DFT results

## rhombohedral ordered Zr<sub>6</sub>Al<sub>0.5</sub>Ga<sub>0.5</sub>O [R-3, No. 148], ε<sub>biax</sub> = +1.5% in the (0001) plane, all other strains zero
PBEsol results
density of states within about 0.4 eV of the Fermi level: 0.922 states/eV per atom
energy relative to the unstrained cell: 6.331 meV/atom
mean in-plane stress, positive in tension: 3.625 GPa